[r2SCAN meta-GGA] AlErNi [P-62m, hexagonal]: compression modulus = 105 GPa
[r2SCAN meta-GGA] AuSb2Sc [P4/nmm, tetragonal]: compression modulus = 80 GPa
[r2SCAN+rVV10] C2H3N3O4SZn [P-1, triclinic]: compression modulus = 29 GPa
[r2SCAN meta-GGA] AuGa3Pd4Sr2 [P-4m2, tetragonal]: compression modulus = 89 GPa
[r2SCAN+U] B2Co3O6 [Pnnm, orthorhombic]: compression modulus = 154 GPa
[r2SCAN+U] Ba3Fe2O9Sr [P-3m1, trigonal]: compression modulus = 98 GPa
[r2SCAN meta-GGA] Au2CaSrZn2 [P-3m1, trigonal]: compression modulus = 55 GPa
[r2SCAN meta-GGA] SnV2 [I4/mmm, tetragonal]: compression modulus = 115 GPa
[r2SCAN meta-GGA] Ga6La5Y [Cmmm, orthorhombic]: compression modulus = 58 GPa
[r2SCAN meta-GGA] Al3Rh2RuSc3 [P-62m, hexagonal]: compression modulus = 127 GPa
[r2SCAN+U] InV2O6 [P-1]: compression modulus = 142 GPa
[r2SCAN meta-GGA] AlGa4Mg2 [I4/mmm, tetragonal]: compression modulus = 64 GPa